Simulation summary

a shorted FeCAP made of (001)-oriented Pca21 ZrO2 and (111)-oriented, titanium-terminated TiN electrodes (monodomain film of 6 cation layers, rocksalt TiN electrodes strained to the film lattice, sharp interfaces, P relative to cubic fluorite) was studied in r2SCAN+rVV10 (remark: not checked against measurements; the film is so thin that its interfaces distort its middle), where its P⊥ (E = 0, mid-film structure, vs. cubic fluorite) equals 41.5 μC/cm2, its electric displacement D at the film center equals 40.3 μC/cm2 and its strain normal to the interface at the film's mid-thickness, taking bulk with the same in-plane lattice as zero equals 0.5 %.